At the r²SCAN+rVV10 level, tetrakis(dimethylamido)hafnium adsorbed on a full inhibitor layer of benzotriazole (bound by benzotriazole + OH* → C6H4N3* + H2O; 4.2 per nm²) on amorphous HfO$_2$ film surface with an areal OH density of 6.7/nm² (1.19 nm² of surface per supercell) (remark: one patch of a glass that a learned potential made) shows a shortest distance from the molecule's Hf to an inhibitor's H of 3.13 Å, a height of the precursor's Hf above the undisturbed layer's top heavy atom of 1.8 Å and a net Bader charge of the adsorbed molecule of 0.01 e.